DFT results

HSE gives In2AlGaS4 in C2 an energy relative to the composition-weighted average of InAlS2 and InGaS2 in their P-1 forms of 1.214 meV/atom.